According to LAK on r2SCAN geometries, an O atom (bonded to 1 Ga and 3 Zn; 3.88 Å from the defect) at two interstitial H from a split H2 (charge 0; as one H on metal and a hydroxyl; the metals nearest to either H are Zn at 1.7 Å, Zn at 1.8 Å, Zn at 2.2 Å, In at 2.6 Å and In at 2.8 Å) in a-In–Ga–Zn–O with cation ratio In:Ga:Zn = 2:1:3 (remark: such values missed their lab check; a learned potential made the glass) has an electric quadrupole coupling constant C_Q of the O-17 nucleus of -1.39 MHz.

According to LAK on r2SCAN geometries, an O atom (bonded to 1 In and 2 Zn; to 2 In and 2 Zn without the defect; 2.26 Å from the defect) at interstitial H (charge -1; as a hydroxyl; nearest metals Zn at 2.3 Å, In at 2.5 Å, In at 2.7 Å, In at 2.8 Å and In at 2.9 Å) in amorphous InZnO_x (In/Zn = 2/1) (remark: such values missed their lab check; a learned potential made the glass; it may ionize in a larger cell; metals trap two of the electrons, and in HSE06 such forms are almost never as stable as charge +1) has an electric quadrupole coupling constant C_Q of the O-17 nucleus of 4.08 MHz.

According to HSE06 on r2SCAN geometries, an O atom (bonded to 1 In, 1 Ga and 1 Zn at 1.85 to 2.12 Å) in a-In–Ga–Zn–O with cation ratio In:Ga:Zn = 5:1:6 (defect-free, quenched sample 5) (remark: such values missed their lab check; a learned potential made the glass; the sign means little, as η is near 1) has an electric quadrupole coupling constant C_Q of the O-17 nucleus of 4.87 MHz.

At the HSE06 on r2SCAN geometries level, an O atom (bonded to 3 Ga; 2.90 Å from the defect) at an O vacancy holding one H (charge -1; as H on metal; the missing O was bonded to 3 Ga; nearest metals Ga at 1.7 Å, Ga at 1.9 Å, Ga at 2.1 Å, Ga at 3.1 Å and Ga at 3.3 Å) in Ga2O3 in the amorphous state (remark: such values missed their lab check; a learned potential made the glass; metals trap two of the electrons; includes a lasting rearrangement of the glass) shows an electric quadrupole coupling constant C_Q of the O-17 nucleus of 5.11 MHz.

According to LAK on r2SCAN geometries, an O atom (bonded to 2 Ga and 1 Zn; 3.85 Å from the defect) at two interstitial H from a split H2 (charge 0; as one H on metal and a hydroxyl; the metals nearest to either H are Ga at 1.6 Å, Ga at 2.4 Å, Ga at 2.5 Å, Zn at 2.8 Å and Ga at 3.0 Å) in amorphous GaZnO_x (Ga/Zn = 5/1) (remark: such values missed their lab check; a learned potential made the glass) has an electric quadrupole coupling constant C_Q of the O-17 nucleus of 5.17 MHz.

According to HSE06 on r2SCAN geometries, an O atom (bonded to 1 In and 3 Ga; to 3 Ga without the defect; 3.55 Å from the defect) at an O vacancy (charge 0; the missing O was bonded to 1 In and 2 Ga; nearest metals Ga at 1.7 Å, In at 1.8 Å, Ga at 2.4 Å, Ga at 3.4 Å and Ga at 3.4 Å) in amorphous InGaO_x (In/Ga = 1/2) (remark: such values missed their lab check; a learned potential made the glass; it may ionize in a larger cell) has an electric quadrupole coupling constant C_Q of the O-17 nucleus of 2.24 MHz.

At the HSE06 on r2SCAN geometries level, an O atom (bonded to 3 In and 1 Zn; 3.86 Å from the defect) at an O vacancy (charge +2; the missing O was bonded to 4 In; nearest metals In at 2.3 Å, In at 2.7 Å, In at 2.7 Å, In at 2.8 Å and In at 3.4 Å) in amorphous InZnO_x (In/Zn = 5/1) (remark: such values missed their lab check; a learned potential made the glass) shows an electric quadrupole coupling constant C_Q of the O-17 nucleus of 2.69 MHz.

At the HSE06 on r2SCAN geometries level, an O atom (bonded to 3 In and 1 Zn at 2.18 to 2.24 Å) in amorphous InZnO_x (In/Zn = 1/5) (defect-free, quenched sample 3) (remark: such values missed their lab check; a learned potential made the glass) shows an electric quadrupole coupling constant C_Q of the O-17 nucleus of -1.28 MHz.

According to r2SCAN, an O atom (bonded to 2 In and 2 Zn at 2.00 to 2.22 Å) (the higher in coupling of 2 such) in amorphous InZnO_x (In/Zn = 1/2) (defect-free, quenched sample 7) (remark: such values missed their lab check; a learned potential made the glass) has an electric quadrupole coupling constant C_Q of the O-17 nucleus of 2.63 MHz and an asymmetry parameter η of the electric field gradient tensor of 0.70.

According to r2SCAN, an O atom (bonded to 1 In and 2 Zn at 1.88 to 2.09 Å) in amorphous InZnO_x (In/Zn = 1/1) (defect-free, quenched sample 7) (remark: such values missed their lab check; a learned potential made the glass) has an electric quadrupole coupling constant C_Q of the O-17 nucleus of 1.99 MHz and an asymmetry parameter η of the electric field gradient tensor of 0.29.

According to r2SCAN, an O atom (bonded to 1 In and 3 Zn; 3.57 Å from the defect) at interstitial H (charge +1; as a hydroxyl; nearest metals Zn at 2.4 Å, Zn at 2.4 Å, Zn at 2.5 Å, Zn at 2.5 Å and In at 3.0 Å) in amorphous InZnO_x (In/Zn = 1/3) (remark: such values missed their lab check; a learned potential made the glass; includes a lasting rearrangement of the glass) has an electric quadrupole coupling constant C_Q of the O-17 nucleus of -3.51 MHz and an asymmetry parameter η of the electric field gradient tensor of 0.65.

At the r2SCAN level, an O atom (bonded to 2 In and 1 Zn at 1.96 to 2.12 Å) in amorphous In-Ga-Zn oxide (In:Ga:Zn = 3:2:1) (defect-free, quenched sample 3) (remark: such values missed their lab check; a learned potential made the glass) shows an electric quadrupole coupling constant C_Q of the O-17 nucleus of 5.20 MHz and an asymmetry parameter η of the electric field gradient tensor of 0.04.

According to r2SCAN, an O atom (bonded to 2 In and 1 Ga; 2.78 Å from the defect) at an O vacancy with one H 3.2 Å away (charge -1; as H on metal; the missing O was bonded to 3 In and 1 Ga; the metals nearest to the vacant site are Zn at 1.4 Å, In at 1.8 Å, In at 2.3 Å, Ga at 3.0 Å and Ga at 3.5 Å) in amorphous InGaZnO4 of low density (5.53 g/cm³) (remark: such values missed their lab check; a learned potential made the glass; metals trap two of the electrons, and in HSE06 such forms are almost never as stable as charge +1; includes a lasting rearrangement of the glass; the sign means little, as η is near 1) has an electric quadrupole coupling constant C_Q of the O-17 nucleus of -4.62 MHz and an asymmetry parameter η of the electric field gradient tensor of 0.90.

According to LAK on r2SCAN geometries, an O atom (neighbours Ga at 1.92 Å (which has 4 O), Ga at 1.94 Å (4 O), Ga at 2.02 Å (4 O), Zn at 2.05 Å (4 O); 3.96 Å from the defect) at an O vacancy (charge +2; the missing O was bonded to 2 Ga and 1 Zn; nearest metals Ga at 2.0 Å, Ga at 2.1 Å, Zn at 2.5 Å, Ga at 3.3 Å and Ga at 3.4 Å) in amorphous GaZnO_x (Ga/Zn = 1/1) (remark: such values missed their lab check; a learned potential made the glass) has an electric quadrupole coupling constant C_Q of the O-17 nucleus of -3.06 MHz and an asymmetry parameter η of the electric field gradient tensor of 0.17.

According to LAK on r2SCAN geometries, an O atom (bonded to 2 Ga and 2 Zn; 2.70 Å from the defect) at an O vacancy holding two H (charge 0; as two H on metals; the missing O was bonded to 2 Ga and 1 Zn; nearest metals Ga at 1.7 Å, Ga at 1.9 Å, Zn at 2.0 Å, Zn at 3.0 Å and Ga at 3.1 Å) in amorphous GaZnO_x (Ga/Zn = 2/1) (remark: such values missed their lab check; a learned potential made the glass) has an electric quadrupole coupling constant C_Q of the O-17 nucleus of -3.97 MHz.

According to HSE06 on r2SCAN geometries, an O atom (bonded to 2 In, 1 Ga and 1 Zn at 1.99 to 2.34 Å) in amorphous In-Ga-Zn oxide (In:Ga:Zn = 3:1:1) (defect-free, quenched sample 5) (remark: such values missed their lab check; a learned potential made the glass) has an electric quadrupole coupling constant C_Q of the O-17 nucleus of -2.15 MHz.

At the r2SCAN level, an O atom (bonded to 1 Ga and 3 Zn at 1.84 to 2.30 Å) in amorphous GaZnO_x (Ga/Zn = 1/2) (defect-free, quenched sample 3) (remark: such values missed their lab check; a learned potential made the glass) shows an electric quadrupole coupling constant C_Q of the O-17 nucleus of 3.26 MHz and an asymmetry parameter η of the electric field gradient tensor of 0.61.

At the HSE06 on r2SCAN geometries level, an O atom (of a hydroxyl; neighbours Zn at 2.15 Å (which has 4 O), In at 2.22 Å (6 O), Zn at 2.33 Å (5 O); H at 0.968 Å; 0.97 Å from the defect) at interstitial H (charge -1; as a hydroxyl; nearest metals Zn at 2.5 Å, Zn at 2.8 Å, In at 2.8 Å, In at 2.8 Å and Zn at 2.8 Å) in amorphous In-Ga-Zn oxide (In:Ga:Zn = 5:1:3) (remark: such values missed their lab check; a learned potential made the glass; it may ionize in a larger cell; metals trap two of the electrons, and in HSE06 such forms are almost never as stable as charge +1; includes a lasting rearrangement of the glass) shows an electric quadrupole coupling constant C_Q of the O-17 nucleus of -7.15 MHz and an asymmetry parameter η of the electric field gradient tensor of 0.06.

According to HSE06 on r2SCAN geometries, an O atom (bonded to 1 Ga and 3 Zn at 1.92 to 2.08 Å) in a-In–Ga–Zn–O with cation ratio In:Ga:Zn = 1:3:6 (defect-free, quenched sample 5) (remark: such values missed their lab check; a learned potential made the glass) has an electric quadrupole coupling constant C_Q of the O-17 nucleus of 2.56 MHz.

According to LAK on r2SCAN geometries, an O atom (bonded to 3 Ga; to 3 Ga and 1 Zn without the defect; 2.93 Å from the defect) at interstitial H (charge -1; as H on metal; nearest metals Ga at 1.5 Å, Zn at 2.3 Å, Ga at 3.1 Å, Ga at 3.2 Å and Ga at 3.2 Å) in a-In–Ga–Zn–O with cation ratio In:Ga:Zn = 1:2:1 (remark: such values missed their lab check; a learned potential made the glass; usually not the lowest form at this charge) has an electric quadrupole coupling constant C_Q of the O-17 nucleus of 4.39 MHz.

At the LAK on r2SCAN geometries level, an O atom (bonded to 1 In and 2 Ga; 2.85 Å from the defect) at an O vacancy with one H 2.2 Å away (charge -1; as H on metal; the missing O was bonded to 3 Ga; the metals nearest to the vacant site are Ga at 1.6 Å, Ga at 1.6 Å, Ga at 2.5 Å, Ga at 3.2 Å and Ga at 3.3 Å) in a-In–Ga–Zn–O with cation ratio In:Ga:Zn = 1:3:2 (remark: such values missed their lab check; a learned potential made the glass; metals trap two of the electrons, and in HSE06 such forms are almost never as stable as charge +1) shows an electric quadrupole coupling constant C_Q of the O-17 nucleus of 4.76 MHz.

According to HSE06 on r2SCAN geometries, an O atom (bonded to 3 Ga at 1.86 to 1.95 Å) (the higher in coupling of 2 such) in amorphous In-Ga oxide (In:Ga = 1:5) (defect-free, quenched sample 7) (remark: such values missed their lab check; a learned potential made the glass) has an electric quadrupole coupling constant C_Q of the O-17 nucleus of 5.55 MHz.

According to HSE06 on r2SCAN geometries, an O atom (bonded to 2 In and 1 Ga at 1.85 to 2.14 Å) (the lower in coupling of 2 such) in amorphous In-Ga oxide (In:Ga = 2:1) (defect-free, quenched sample 4) (remark: such values missed their lab check; a learned potential made the glass) has an electric quadrupole coupling constant C_Q of the O-17 nucleus of 2.95 MHz.

According to r2SCAN, an O atom (bonded to 2 In and 2 Zn; 3.31 Å from the defect) at interstitial H (charge -1; as a hydroxyl; nearest metals Zn at 2.5 Å, Zn at 2.5 Å, Zn at 2.7 Å, Ga at 2.8 Å and In at 3.1 Å) in a-In–Ga–Zn–O with cation ratio In:Ga:Zn = 1:1:2 (remark: such values missed their lab check; a learned potential made the glass; it may ionize in a larger cell; metals trap two of the electrons, and in HSE06 such forms are almost never as stable as charge +1; includes a lasting rearrangement of the glass) has an electric quadrupole coupling constant C_Q of the O-17 nucleus of 3.46 MHz and an asymmetry parameter η of the electric field gradient tensor of 0.67.

At the LAK on r2SCAN geometries level, an O atom (bonded to 4 In; 2.78 Å from the defect) at an O vacancy holding two H (charge +2; as one H on metal and a hydroxyl; the missing O was bonded to 4 In; nearest metals In at 2.1 Å, In at 2.3 Å, In at 2.5 Å, In at 2.6 Å and Ga at 3.3 Å) in a-In–Ga–Zn–O with cation ratio In:Ga:Zn = 4:1:1 (remark: such values missed their lab check; a learned potential made the glass) shows an electric quadrupole coupling constant C_Q of the O-17 nucleus of 1.89 MHz.

According to r2SCAN, an O atom (bonded to 4 In; 3.04 Å from the defect) at an O vacancy holding one H (charge +1; as H on metal; the missing O was bonded to 4 In; nearest metals In at 2.1 Å, In at 2.1 Å, In at 2.4 Å, In at 2.5 Å and In at 3.5 Å) in amorphous In2O3 (remark: such values missed their lab check; a learned potential made the glass) has an electric quadrupole coupling constant C_Q of the O-17 nucleus of 1.31 MHz and an asymmetry parameter η of the electric field gradient tensor of 0.83.

According to HSE06 on r2SCAN geometries, an O atom (bonded to 2 In and 2 Ga at 1.88 to 2.61 Å) in a-In–Ga–Zn–O with cation ratio In:Ga:Zn = 2:3:1 (defect-free, quenched sample 7) (remark: such values missed their lab check; a learned potential made the glass) has an electric quadrupole coupling constant C_Q of the O-17 nucleus of 4.74 MHz.

At the LAK on r2SCAN geometries level, an O atom (bonded to 2 In and 1 Zn; 3.46 Å from the defect) at an O vacancy with one H 2.1 Å away (charge -1; as H on metal; the missing O was bonded to 2 In and 1 Ga; the metals nearest to the vacant site are Ga at 1.5 Å, In at 1.7 Å, In at 2.3 Å, Ga at 3.8 Å and In at 3.9 Å) in amorphous In-Ga-Zn oxide (In:Ga:Zn = 2:1:1) (remark: such values missed their lab check; a learned potential made the glass; metals trap two of the electrons, and in HSE06 such forms are almost never as stable as charge +1; the sign means little, as η is near 1) shows an electric quadrupole coupling constant C_Q of the O-17 nucleus of -3.60 MHz.

At the HSE06 on r2SCAN geometries level, an O atom (bonded to 2 In and 1 Ga at 1.80 to 2.30 Å) in amorphous InGaO_x (In/Ga = 3/1) (defect-free, quenched sample 5) (remark: such values missed their lab check; a learned potential made the glass) shows an electric quadrupole coupling constant C_Q of the O-17 nucleus of 4.34 MHz.

According to r2SCAN, an O atom (bonded to 2 Ga and 1 Zn at 1.86 to 2.06 Å) in amorphous Ga-Zn oxide (Ga:Zn = 1:5) (defect-free, quenched sample 4) (remark: such values missed their lab check; a learned potential made the glass) has an electric quadrupole coupling constant C_Q of the O-17 nucleus of 4.44 MHz and an asymmetry parameter η of the electric field gradient tensor of 0.75.

According to HSE06 on r2SCAN geometries, an O atom (bonded to 1 Ga and 2 Zn at 1.85 to 1.92 Å) in a-In–Ga–Zn–O with cation ratio In:Ga:Zn = 1:1:4 (defect-free, quenched sample 5) (remark: such values missed their lab check; a learned potential made the glass) has an electric quadrupole coupling constant C_Q of the O-17 nucleus of 6.11 MHz.